1. hfac* + NH3* → Hhfac* + NH2* on Rh(211), Hhfac: hexafluoroacetylacetone (enol), hfac: hexafluoroacetylacetonate: harmonic transition-state theory on rev-vdW-DF2 (remark: this method missed its lab check on barriers) log10 of the reverse rate constant in s⁻¹ at 300 °C, per site at unit coverages 3.8
2. amorphous InGaZnO4 containing an O_i defect, peroxide site, bond lengths at q = 0: O(1)–Ga 1.88 Å, O(1)–Zn 2.07 Å, O(2)–Zn 2.00 and 2.22 Å: DFT-HSE06 (remark: a learned potential made the glass; not checked against measurements, and a related check on crystals missed; a single hole may be bound too weakly; one site in one model; includes a lasting rearrangement of the glass) (-1/-2) defect level below the bottom of the conduction band 1.51 eV, (-1/-2) defect level above the top of the valence band 1.07 eV
3. a-In-Ga-Zn-O (In:Ga:Zn = 2:3:1) containing an H_i defect, structure 6, 174 atoms per cell: HISS + transition-state theory with r2SCAN prefactors (remark: a learned potential made the glass; the activation energy is too high, to judge by measurements) log10 of the defect diffusion coefficient in cm²/s at 100 °C, with the Fermi level at the CBM and trapping at charge -1 -24.3, log10 of the defect diffusion coefficient in cm²/s at 200 °C, with the Fermi level at the CBM and trapping at charge -1 -19.5, log10 of the defect diffusion coefficient in cm²/s at 300 °C, with the Fermi level at the CBM and trapping at charge -1 -16.3, log10 of the defect diffusion coefficient in cm²/s at 400 °C, with the Fermi level at the CBM and trapping at charge -1 -14.1
4. a-Al2O3/a-InGaZnO4 stack, O atom (bonded to 1 H at 0.99 Å, 1 Ga at 1.88 Å and 1 In at 2.23 Å; bonded to the added H; 3.8 Å into the amorphous InGaZnO4 from the interface) at interstitial H (charge +1; 4.7 Å into the amorphous InGaZnO4 from the interface) in a stack: r2SCAN ΔSCF on HSE06 geometries (remark: atoms' shifts narrowly missed their lab check; one small model of the interface; includes a wider rearrangement of the stack; not converged with the cell's size) O 1s binding energy shift relative to the average inside the defect-free amorphous InGaZnO4 1.84 eV